Calculated properties

formula, symmetry, method, remark, ΔE_mix vs. C2/m ZnSiO3 and C2/m CdSiO3 [meV/atom]
ZnCdSi2O6, "Cm, #8", PW91, doubtful: it includes the strain energy of another functional's geometry, 3.218